DFT results

We ran PBE on Fe1 H6 Ti1 (R-3, no. 148) and found that its formation energy from the elements is 0.08 eV atom⁻¹.
When Cr2 Ge1 O6 (P21, no. 4) is calculated with r2SCAN+U+rVV10, the formation energy from the elements is -2.02 eV atom⁻¹.
When Cu3 K1 S2 (C2/m, no. 12) is calculated with r2SCAN+rVV10, the formation energy from the elements is -0.57 eV atom⁻¹.
When Bi1 Ce1 Y1 (I4/mmm, no. 139) is calculated with PBE, the formation energy from the elements is -0.67 eV atom⁻¹.
When Au2 Br6 Pt1 (C2/m, no. 12) is calculated with r2SCAN+rVV10, the formation energy from the elements is -0.18 eV atom⁻¹.
When Cl7 Na3 Th1 (P63mc, no. 186) is calculated with r2SCAN+rVV10, the formation energy from the elements is -2.31 eV atom⁻¹.
We ran r2SCAN+rVV10 on Na3Mn3BiP2 (C2/m) and found that its formation energy from the elements is -0.55 eV atom⁻¹.
When F6 Fe2 Mg1 (Cmmm, no. 65) is calculated with r2SCAN+U, the formation energy from the elements is -2.97 eV atom⁻¹.
When Li2CaTiO4 (I-42m) is calculated with HSE06, the formation energy from the elements is -2.80 eV atom⁻¹.
We ran r2SCAN on Al1 Cu1 Po4 Zn2 (Pmn21, no. 31) and found that its formation energy from the elements is -0.23 eV atom⁻¹.
We ran r2SCAN on Co7 Fe16 Y6 (Fm-3m, no. 225) and found that its formation energy from the elements is -0.10 eV atom⁻¹.
We ran r2SCAN on La3MgCo3C3 (Pmmm) and found that its formation energy from the elements is -0.08 eV atom⁻¹.
We ran r2SCAN+rVV10 on C6 Sb1 Y2 (P-3m1, no. 164) and found that its formation energy from the elements is -0.38 eV atom⁻¹.
We ran r2SCAN on Fe6Co9Cu (P4/mmm) and found that its formation energy from the elements is -0.13 eV atom⁻¹.
When Pt1 Rb2 (Fm-3m, no. 225) is calculated with HSE06, the formation energy from the elements is 0.02 eV atom⁻¹.
We ran r2SCAN on Ba2 Sb2 Sr1 (Pnma, no. 62) and found that its formation energy from the elements is -1.27 eV atom⁻¹.